First-principles data

formula & case & method & remark & lower bound of log10 of the TiN(100)-to-Si$_3$N$_4$ uptake-rate ratio at 150 °C & upper bound of the log10 uptake-rate ratio of TiN(100) to Si$_3$N$_4$ at 150 °C \\
\hline
pristine TiN(100) compared to amorphous Si$_3$N$_4$ bearing NH$_2$ (4.3 nm⁻²) and NH (4.3 nm⁻²) & initial uptake of bis(ethylcyclopentadienyl)ruthenium after the inhibitor 1,3-dimethylimidazol-2-ylidene (100 Pa; a layer with a one-molecule gap in each cell wherever it stays), partial pressure of the precursor: 10 Pa & transition-state theory on optB88-vdW//r2SCAN+rVV10 (no better than guessing on published processes) & r2SCAN+rVV10 missed its lab check on sticking probabilities; first steps on ideal surfaces, not a film's selectivity; one patch of a glass that a learned potential made; the limits are for a further step that takes 1 s or no time; the slab has a lower form; this approach missed its lab check on selectivity; uptake on Si3N4 is rough; uptake on TiN(100) is rough & 14.2 & 17.1 \\